Computed values

At the r2SCAN+rVV10 level, a Cl atom (bonded to Sn; accepting an H bond from O; one of 4 alike) of intact adsorbed SnCl4 on hydroxylated (0001) surface of α-Al2O3 with a bridging OH density of 15.3 nm⁻² (adsorption density 0.73 nm⁻²) (remark: a bond of the surface opens) shows a Cl–Sn bond length of 2.38 Å, a H···A distance as acceptor A in O–H···A of 2.34 Å and a vertical distance above the highest heavy atom of the adsorbate-free surface of 3.1 Å.
According to r2SCAN+rVV10, a Cl atom (bonded to Sn; accepting 2 H bonds from N; one of 4 alike) of intact adsorbed SnCl4 on NH2- and NH-covered beta-phase Si3N4(0001) (6.0 and 6.0 per nm², respectively) (adsorption density 0.67 nm⁻²) has a Cl–Sn bond length of 2.40 Å, a shortest H···acceptor distance among hydrogen bonds accepted from N of 2.49 Å and a vertical distance above the highest heavy atom of the adsorbate-free surface of 2.1 Å.
At the r2SCAN+rVV10 level, a Cl atom (in ClSn; bonded to Sn, and to 2 Cu of the surface) of reacted SnCl4 (split into Cl2Sn (on Cu) and 2 × Cl (on Cu)) on bare Cu(111) (coverage 1.14 per nm²) (remark: other products may be lower) shows a Cl–Sn bond length of 2.70 Å, a shortest adsorbate–surface Cl–Cu distance of 2.41 Å, a length of the longest bond from chlorine to surface copper of 2.64 Å and a vertical distance above the highest heavy atom of the adsorbate-free surface of 2.2 Å.
According to r2SCAN+rVV10, a Cl atom (in Cl3Sn; bonded to Sn, and to Ir of the surface; one of 3 alike) of reacted SnCl4 (split into Cl3Sn (on Ir) and Cl (on Ir)) on clean (111) surface of iridium (adsorption density 0.98 nm⁻²) (remark: other products may be lower) has a Cl–Sn bond length of 2.79 Å, a r(Cl_ads–Ir_surf) of 2.39 Å and a vertical distance above the highest heavy atom of the adsorbate-free surface of 2.4 Å.